Within r²SCAN, CaIr3 (P3m1) is found to have a ΔH<sub>f</sub> of -0.37 eV/atom.

Within r²SCAN, MnTh2N3 (Immm) is found to have a ΔH<sub>f</sub> of -1.56 eV/atom.